KRuO3 in R-3, transition: Néel by r2SCAN linear response -> Néel temperature in the mean-field approximation (linear response) 984 K, Curie-Weiss temperature from linear response -966 K, width of the magnon spectrum calculated by linear response 218 meV, linear-response magnon speed 78.5 km/s
IrFe in #221, transition: Néel by PBE linear response, mean field -> Néel temperature in the mean-field approximation (linear response) 1003 K
FeLiO2 in #122, transition: Néel by r2SCAN linear response, mean field -> Néel temperature in the mean-field approximation (linear response) 1496 K
MnRbP in #129, transition: Néel by r2SCAN linear response, mean field -> Néel temperature in the mean-field approximation (linear response) 1179 K